formula & space group & theory & remark & mean atomic volume [Å³ per atom] \\
\hline
orthorhombic lithium barium bismuth antimonide Li$_{2}$Ba$_{2}$BiSb & Imma, No. 74 & SevenNet-0 (machine-learned potential) & - & 31.8 \\
tetragonal barium lanthanum yttrium oxide Ba$_{8}$LaYO$_{10}$ & P4, No. 75 & r2SCAN & - & 19.9 \\
monoclinic Sr$_{2}$SI$_{2}$ & C2/m, No. 12 & rev-vdW-DF2 & - & 36.7 \\
trigonal intermetallic Ba$_{2}$Ag$_{6}$In & P$\bar{3}$m1, No. 164 & MACE-MPA-0 (machine-learned potential) & - & 25.9 \\
tetragonal barium zinc selenide BaZnSe$_{2}$ & P4$_{2}$/m, No. 84 & PBEsol & - & 34.1 \\
BaPtO₃ (barium platinate) & #12 & MACE-MPA-0+D3(BJ) (machine-learned potential) & - & 15.6 \\
tetragonal strontium calcium silicide SrCaSi$_{4}$ & I$\bar{4}$m2, No. 119 & PBEsol & - & 21.0 \\
Ga2CrAlO6 & R3 & OFR2 & - & 9.4 \\
monoclinic niobium tungsten sulfide NbWS$_{4}$ & Cm, No. 8 & r2SCAN+D3(BJ) & - & 18.5 \\
cubic CmO & Fm$\bar{3}$m, No. 225 & HSE06 & not the ground state & 15.3 \\
tetragonal intermetallic Ta$_{4}$PtNi & P4/mcc, No. 124 & r2SCAN & - & 16.5 \\
Hf2TaMoSi2 & Pmn21 & PET-OMAD-S (machine-learned potential) & - & 16.7 \\
tetragonal LaSbO$_{4}$ & I4$_{1}$/a, No. 88 & HSE06 & - & 14.3 \\
Mg5RhHg & C2/m & HSE06 & - & 20.3 \\
monoclinic aluminum gallium sulfide Al$_{2}$GaS$_{3}$ & C2/m, No. 12 & rev-vdW-DF2 & - & 22.0 \\
ordered YIn₀.₅Ga₀.₅Al₂ & P4/mmm, tetragonal & MACE-MPA-0 (machine-learned potential) & - & 20.4 \\